DFT results

## dimer-reconstructed Si(100)-(2×1) surface with each dimer atom capped by one H, etch step (*Si)2(*SiH)SiH + CF2(g) → (*Si)(*SiH)SiH-CF2-*Si (CF2 inserting into the Si-Si back bond), surface unit cell of 1.18 nm²
ωB97M-V//r2SCAN+rVV10 with a CCSD(T) cluster correction results
remark: not checked against measurements
adsorption energy before reaction (negative if bound): -0.20 eV
E(product) − E(separated reactants): -1.57 eV

## clean GaN(11-20), reaction Mg(C5H5)2(g) → MgC5H5* + C5H5* (dissociative adsorption; MgC5H5 goes to the Ga atom and C5H5 to the N atom) at two top atoms that surface each other across a trough (bare Ga and bare N), 1.14 nm² cell
rev-vdW-DF2//r2SCAN+rVV10 results
remark: not checked against measurements
adsorption energy before reaction (negative if bound): -1.62 eV

## fluorinated wurtzite ZnO(0001), with 5.6 bridging F per nm², etch step *ZnF + HF(g) → *ZnF-F + H (on 1 O) (HF splitting its H-F bond), site with one O initially coordinated to four Zn (1.93, 1.93, 1.93, 1.98 Å), 1.08 nm² surface cell
RPBE//r2SCAN+rVV10 results
remark: not checked against measurements; the polar slab has an unscreened field
reactant adsorption energy (negative if bound): -0.59 eV
E(product) − E(separated reactants): 0.17 eV

## α-cristobalite SiO2(101) with 2.4 OSiMe3 and 2.4 OH per nm², etch step (*O)Si(CH3)3 + H2O(g) → *OH + Si(CH3)3(OH)(g) (H2O breaking the last Si-O back bond), 1.63 nm² cell
ωB97M-V//r2SCAN+rVV10 with a CCSD(T) cluster correction results
remark: not checked against measurements
adsorption energy before reaction (negative if bound): -0.74 eV
reaction energy ΔE = E(separated products) − E(separated reactants): 0.26 eV
energy change from the separated reactants to the products as adsorbed, desorption not included: -0.59 eV
desorption energy of the volatile product: 0.85 eV

## dimerized Si0.5Ge0.5(100)-(2×1) with all dimer atoms singly capped by hydrogen, etch step (*GeH)(*Si)2SiH + HCl(g) → (*GeH)(*Si)SiHCl + *SiH (HCl breaking the Si-Si back bond), silicon atom with starting bonds of 1.49 Å to hydrogen, 2.35 and 2.36 Å to silicon and 2.46 Å to germanium, losing the 2.36 Å bond, 1.22 nm² simulation cell
RPBE//r2SCAN+rVV10 results
remark: not checked against measurements; one random arrangement of the alloy
reactant adsorption energy (negative if bound): 0.16 eV
E(product) − E(separated reactants): 0.12 eV

## chlorinated α-Al2O3(0001) (terminal Cl: 5.1 nm⁻², bridging OH: 5.1 nm⁻²), etch step *AlCl + HCl(g) → *AlCl-Cl + H (on 1 Cl) (HCl splitting its H-Cl bond), 1.37 nm² supercell
r2SCAN+rVV10 results
remark: not checked against measurements
reactant adsorption energy (negative if bound): -0.17 eV
energy of the same dissociation (from the separated reactants to its lowest product found, which may be bonded otherwise than in the equation): -0.18 eV

## Ge(100)-(2×1), with one Cl on each dimer atom, etch step (*Ge)2(*GeCl)GeCl + HCl(g) → (*Ge)2GeCl2 + *GeHCl (HCl breaking the Ge-Ge dimer bond), 1.28 nm² cell
HSE06-D3(BJ)//r2SCAN+rVV10 results
remark: not checked against measurements
adsorption energy before reaction (negative if bound): -0.17 eV
E(product) − E(separated reactants): 0.12 eV

## otherwise hydrogen-covered 4H-SiC(000-1), reaction C2H4(g) → C2H4* (addition to dangling bonds; one C atom bonds to each site) at two neighbouring top atoms (bare C and bare C), surface cell area 0.98 nm²
r2SCAN+rVV10 results
remark: not checked against measurements; a structure isn't fully relaxed; its electronic state is in doubt
adsorption energy before reaction (negative if bound): -0.22 eV

## AlN(10-10), with one NH2 on each top Al and one H on each top N, reaction N-H* + AlEt3 → N-AlEt2* + C2H6 (first ligand exchange), 0.93 nm² cell
HSE06-D3(BJ)//r2SCAN+rVV10 results
remark: not checked against measurements
adsorption energy before reaction (negative if bound): -1.72 eV
net reaction energy including product desorption, from separated reactants to separated products: -2.36 eV
energy of the separated products relative to the separated reactants, at the best site found: -2.80 eV
E_rxn with the gaseous product still adsorbed, relative to the separated reactants: -2.70 eV
desorption energy of the gas-phase product: 0.34 eV